First-principles data

Calculations on the Mn5Ga(111) surface (Cmmm) with r2SCAN yield a surface energy of 1.7 J/m².
With r2SCAN, we obtain for the Y4Al4O11(112) surface (P1) (remark: may be polar) a surface energy of 1.6 J/m².
Calculations on the BiNb2O6F(112) surface (Imma) with r2SCAN yield a surface energy of 0.5 J/m².
With r2SCAN, we obtain for the Gd5Te7(12-1) surface (P-1) a surface energy of 0.4 J/m².
Calculations on the YVNi2Sn2(10-14) surface (R3m) (no spin) with r2SCAN (remark: may be polar) yield a surface energy of 1.6 J/m².
With r2SCAN, we obtain for the Ca2InN(021) surface (Cmcm) a surface energy of 0.8 J/m².
With r2SCAN+rVV10, we obtain for the Au4In3Sn(110) surface (Pmm2) a surface energy of 0.8 J/m².
Calculations on the (102) surface of SmCuSb2 (P4/nmm) with r2SCAN yield a surface energy of 0.8 J/m².